DFT results

Ti4CdCu in Pmmn was studied in PET-OMat-S (machine-learned potential), where its energy of formation equals -0.06 eV per atom.